Simulation summary

formula; case; functional; average nearest-neighbor distance [angstrom]; geometric thickness (center to center of the outermost atoms) [angstrom]; shortest interatomic distance between a substituted site and the remainder of the film [angstrom]
Sc3BC3; (110) film, about 12 Å thick (on the ordered crystal's own axes), with Hf for the outermost Sc; DFT (PBEsol); 1.892; 9.514; 2.145